DFT results

amorphous InGaZnO4, In atom (bonded to 5 O; to 6 O without the defect; 2.66 Å from the defect) at an O vacancy holding one H (charge -1; as H on metal; the missing O was bonded to 3 In and 1 Ga; nearest metals Ga at 2.0 Å, Ga at 2.2 Å, In at 2.3 Å, In at 2.3 Å and In at 2.9 Å)
functional: HSE06 on r2SCAN geometries
remark: such values missed their lab check, which had only other elements; a learned potential made the glass; metals trap two of the electrons, and in HSE06 such forms are almost never as stable as charge +1; includes a lasting rearrangement of the glass
quadrupole coupling C_Q of ¹¹⁵In: 261 MHz

methylated a-SiO2 (SiOCH model) with 2.8 Si-CH3 and 1.4 OH per nm², reaction C-H* + RuO4 → C-(RuO4·H)* at a full inhibitor layer of HCOOH (bound by HCOOH + OH* → CHO2* + H2O; 1.4 per nm²), less one molecule per cell,, 1.45 nm² surface unit cell
functional: ωB97M-V//r2SCAN+rVV10
remark: not checked against measurements; its electronic state is in doubt; one patch of a glass that a learned potential made; the slab may have a lower form
transition-state energy (relative to the separated reactants): 0.79 eV
activation barrier (from the adsorbed state): 1.35 eV
shift of the transition-state energy by the inhibitor (inhibited less uninhibited surface, each at its best site): 0.00 eV